## Cu4TiGeSe6 in #8
r²SCAN results
energy relative to the composition-weighted average of Cu2GeSe3 and Cu2TiSe3 in their Imm2 forms: 0.542 meV/atom